DFT results

r²SCAN gives Eu6PoO12 (R-3, rhombohedral) an electron effective mass m* of 5.70 m₀.

r2SCAN+U gives Ca2InMoO6 (P21/c) an electron effective mass m* of 7.10 m₀.